Computed values

Compound & Case & Method & Remark & Stable charge with the Fermi level at the VBM of GaAs [e] & Stable charge with the Fermi level at the CBM of GaAs [e] \\
\hline
O vacancy near the Al$_2$O$_3$/Ga-terminated GaAs(001) interface & 1.3 Å into the amorphous Al2O3 from interface 2, the lower cation-terminated (001) face of GaAs against Al2O3, at a site bonded to 2 Al + 1 Ga & r²SCAN & one site in one model; shallow levels aren't counted; a lower structure may be missing & 2 & 0.00 \\